* 2H-MoTe2 (P63/mmc) with C on 2.08% of the Te sites (5.4×10²⁰ cm⁻³), bulk layered crystal, periodic array of neutral dopants, at the undoped r2SCAN+rVV10 lattice, no spin-orbit coupling: LAK on r²SCAN+rVV10 geometries (remark: not checked against measurements; other states lie between the host-like edges) calculated change in the band gap on doping (between the host-like band edges) 0.091 eV
* heavily Si-doped GaAlAs2 (P-4m2) with 3.12% substitution on the Al sublattice (3.4×10²⁰ cm⁻³), periodically doped ordered alloy, neutral impurities, r2SCAN cell parameters from before doping, excluding SOC: TASK on r²SCAN geometries (remark: the same calculation in HSE06 missed its lab check) calculated change in the band gap on doping (between the host-like band edges) -0.026 eV